DFT results

1. BiSbSSe2 (Pm): HSE06+D3(BJ) (remark: doubtful: it includes the strain energy of another functional's geometry) ΔE$_{mix}$ vs. R3m Sb$_{2}$SSe$_{2}$ and R3m Bi$_{2}$SSe$_{2}$ 0.574 meV atom⁻¹